r2SCAN + T-matrix and Boltzmann transport predicts that a boron atom occupying a carbon lattice site (B(C)) in 4H-SiC (P6₃mc) (4H polytype, quasi-cubic (k) C site, neutral, 1 unpaired electron, 1e20 defects/cm³, 300 K, relaxation-time approximation) (remark: this method missed its lab check; leaves out scattering by the defect's spin or reorientation; rough, as its electronic state depends on the k-points; the force constants are rough) has a frequency below which phonons contribute 50% of κ_L of 3.3 THz and a phonon mean free path at 50% cumulative thermal conductivity of 1000 nm.